DFT results

crystal	space group	system	theory	result
strontium cobalt phosphide Sr5CoP4	P1	-	r2SCAN	formation energy -1.10 eV per atom
CaAgCuCl4	Pm	-	r2SCAN	ρ_calc 3.37 g/cm³; E_compound − E_competing phases 41 meV/atom; energy of cohesion 3.50 eV per atom
VO2H	Pc	-	r2SCAN+U	energy of the lowest non-altermagnetic order relative to the lowest altermagnetic order -34.8 meV per magnetic atom
MnCoGe2	Cmcm	-	r2SCAN	formation energy -0.01 eV per atom
Hf3Zn11 intermetallic	Immm	(123) face	r2SCAN	WF 4.42 eV
Cu4Si3	R-3m	-	r2SCAN	ρ_calc 5.74 g/cm³; E_compound − E_competing phases 70 meV/atom; energy of cohesion 4.21 eV per atom; DOS(E_F) 0.17 per eV per atom
Fe6Mn3Ni14Si7O40	Cm	-	r2SCAN	bulk modulus B_0 205 GPa
scandium selenide Sc4Se5	C2/c	-	r2SCAN+rVV10	volume 21.9 Å^3/atom
AuSbO	P2_1/c	-	r2SCAN+rVV10	formation energy -0.76 eV per atom
Y3MgSn2 intermetallic	P-62m	-	r2SCAN	ρ_calc 5.30 g/cm³; E_compound − E_competing phases 94 meV/atom; energy of cohesion 4.09 eV per atom; DOS(E_F) 0.36 per eV per atom
Pt3CaP2F2	C2/m	spin polarisation off	r2SCAN	formation energy -1.86 eV per atom
sodium vanadium sulfide NaV3S6	P-1	spin polarisation off	r2SCAN	ρ_calc 3.11 g/cm³; energy of cohesion 4.39 eV per atom; DOS(E_F) 0.766 per eV per atom